Calculated properties

At the PET-MAD, in a cluster expansion on structures that the potential relaxed and DFT didn't level, In<sub>2</sub>SnTe (space group I-42d, tetragonal) (pair: Sn Te) shows an E<sub>ord</sub> (MLIP-CE) of 40 meV per atom.
At the PET-MAD, in a cluster expansion on structures that the potential relaxed and DFT didn't level, LiPa<sub>3</sub>O<sub>8</sub> (space group Pm-3m, cubic) (pair: Li Pa) shows an E<sub>ord</sub> (MLIP-CE) of 29 meV per atom.